Computed values

Within r2SCAN with spin–orbit coupling, electrons as charge carriers in CuAu-ordered InCuS2 (remark: The undoped crystal's own electrons and holes change the coefficient by 10 μV/K or more up to 10¹⁸ per cm³ at 600 K and up to 10¹⁹ at 900 K, and the second set's often at heavier doping and lower temperature too. Those values hang on the gap, and on giving electrons and holes the same relaxation time. r2SCAN usually makes a gap too narrow. HSE06 gives these bands a gap of 1.12 eV) is found to have a S (300 K, doping 1e+18 cm⁻³) of -195 uV/K, a S (300 K, doping 1e+19 cm⁻³) of -70 uV/K and a S (300 K, doping 1e+20 cm⁻³) of -26 uV/K.
Within HSE06 with spin–orbit coupling, hole transport in Bi-I is found to have a S (300 K, doping 1e+18 cm⁻³) of -74 uV/K, a S (300 K, doping 1e+19 cm⁻³) of -35 uV/K, a S (300 K, doping 1e+20 cm⁻³) of 151 uV/K and a S (300 K, doping 1e+21 cm⁻³) of 73 uV/K.
Electrons as charge carriers in weberite-type NbLa3O7 (Pnma) was studied in HSE06 with spin–orbit coupling, where its S (300 K, doping 1e+18 cm⁻³) equals -665 uV/K, its S (300 K, doping 1e+19 cm⁻³) equals -466 uV/K, its S (300 K, doping 1e+20 cm⁻³) equals -270 uV/K and its S (300 K, doping 1e+21 cm⁻³) equals -82 uV/K.
Hole transport in SnInSe3 (P-1) was studied in r2SCAN with spin–orbit coupling (remark: The undoped crystal's own electrons and holes change the coefficient by 10 μV/K or more up to 10²¹ per cm³ at 300 K, up to 10²¹ at 600 K and up to 10²¹ at 900 K, and the second set's often at heavier doping and lower temperature too. Those values, of which some even have their sign reversed, hang on the overlap, and on giving electrons and holes the same relaxation time. r2SCAN can close a real gap. HSE06 gives these bands no gap), where its S (300 K, doping 1e+18 cm⁻³) equals 0 uV/K, its S (300 K, doping 1e+19 cm⁻³) equals 0 uV/K, its S (300 K, doping 1e+20 cm⁻³) equals 0 uV/K and its S (300 K, doping 1e+21 cm⁻³) equals -2 uV/K.